Within LAK, hexagonal Ag₅Sr in P6/mmm, no. 191 (remark: not checked against measurements) is found to have a Fermi surface area summed over both spins of 26.7 Å⁻², a mean Fermi velocity of 10.2 ×10⁵ m/s and a density of states at the Fermi level of 0.371 states/(eV atom).
Within ωB97M-V//ωB97X-D3(BJ), the gas-phase dissociation AlMe(NMe2) → Al(NMe2) + CH3 (remark: not checked against measurements) is found to have a bond dissociation energy at 0 K of 1.53 eV.